First-principles data

Task: estimate the the study of a defect in HSE06 (with r2SCAN+rVV10's lattice and size correction) result for a Si dopant on a Bi site (SiBi) in BiSbSe3 (Pnma).
Answer: defect's donor level by HSE06, below the conduction-band bottom 0.32 eV, defect's acceptor level by HSE06, above the valence-band top 1.11 eV and defect's deepest level by HSE06, from the nearer band edge 0.68 eV

Task: estimate the the study of a defect in HSE06 (with r2SCAN's lattice and size correction) result for an In dopant on a Sr site (InSr) in β-SrAl2O4 (P63).
Answer: defect's donor level by HSE06, below the conduction-band bottom 1.95 eV, defect's acceptor level by HSE06, above the valence-band top 3.89 eV and defect's deepest level by HSE06, from the nearer band edge 1.95 eV

Q: What does a hydrogen-like model (on r2SCAN's band mass) give for a Cl dopant on an O site (ClO) in cassiterite (SnO2) (remark: a hydrogen-like estimate)?
A: The defect's donor level by HSE06, below the conduction-band bottom is 0.02 eV and the defect's deepest level by HSE06, from the nearer band edge is 0.02 eV.

Task: estimate the the study of a defect in HSE06 (with r2SCAN's lattice and size correction) result for interstitial Mg in TmCuW2O8 (P2/c) (remark: 4f levels left out).
Answer: defect's donor level by HSE06, below the conduction-band bottom 0.78 eV and defect's deepest level by HSE06, from the nearer band edge 0.78 eV

Task: estimate the the study of a defect in HSE06 (with r2SCAN's lattice and size correction) result for a Ga dopant on a Zn site (GaZn) in ZnBe2Se3 (Cc).
Answer: defect's donor level by HSE06, below the conduction-band bottom 0.74 eV, defect's acceptor level by HSE06, above the valence-band top 2.78 eV and defect's deepest level by HSE06, from the nearer band edge 0.74 eV

Task: estimate the a hydrogen-like model (on r2SCAN's band mass) result for a Zr dopant on an Y site (ZrY) in YScN2 (R-3m) (remark: a hydrogen-like estimate).
Answer: defect's donor level by HSE06, below the conduction-band bottom 0.00 eV and defect's deepest level by HSE06, from the nearer band edge 0.00 eV

Task: estimate the the study of a defect in HSE06 (with r2SCAN+rVV10's lattice and size correction) result for P on C's site in C6O3N6 (P63/m).
Answer: defect's donor level by HSE06, below the conduction-band bottom 1.25 eV, defect's acceptor level by HSE06, above the valence-band top 3.28 eV and defect's deepest level by HSE06, from the nearer band edge 1.25 eV

Q: What does the study of a defect in HSE06 (with r2SCAN's lattice and size correction) give for interstitial H (H_{i}) in Ag3PS4 (Pmn21)?
A: The defect's donor level by HSE06, below the conduction-band bottom is 0.96 eV, the defect's acceptor level by HSE06, above the valence-band top is 1.30 eV, the defect's deepest level by HSE06, from the nearer band edge is 0.96 eV and the formation energy of interstitial H⁺ at the valence-band top, from H2 gas, by HSE06 is 0.42 eV.

Q: What does a hydrogen-like model (on r2SCAN's band mass) give for Sb on a lattice site (SbGe) in 4H-Ge (remark: a hydrogen-like estimate)?
A: The defect's donor level by HSE06, below the conduction-band bottom is 0.01 eV and the defect's deepest level by HSE06, from the nearer band edge is 0.01 eV.

Q: What does the study of a defect in HSE06 (with r2SCAN's lattice and size correction) give for Cl on O's site in Ca4O(PO4)2 (P21)?
A: The defect's donor level by HSE06, below the conduction-band bottom is 2.74 eV, the defect's acceptor level by HSE06, above the valence-band top is 3.49 eV and the defect's deepest level by HSE06, from the nearer band edge is 2.74 eV.

Q: What does the study of a defect in HSE06 (with r2SCAN's lattice and size correction) give for a Sb dopant on a Cd site (SbCd) in CdGa4P4S (R3m)?
A: The defect's donor level by HSE06, below the conduction-band bottom is 1.12 eV, the defect's acceptor level by HSE06, above the valence-band top is 1.58 eV and the defect's deepest level by HSE06, from the nearer band edge is 1.12 eV.

Q: What does a hydrogen-like model (on r2SCAN's band mass) give for Si on Al's site in Al2BiAs (I-42d) (remark: a hydrogen-like estimate)?
A: The defect's donor level by HSE06, below the conduction-band bottom is 0.01 eV and the defect's deepest level by HSE06, from the nearer band edge is 0.01 eV.